P at the Σ7(321)[$\bar{1}$11] symmetric tilt GB in fcc Rh, with 1.23 solute atoms per square nanometre / PBEsol (remark: the same calculation in r2SCAN missed its lab check) / most negative segregation energy among the sites, from the most stable site in bulk Rh (negative = attractive): -1.66 eV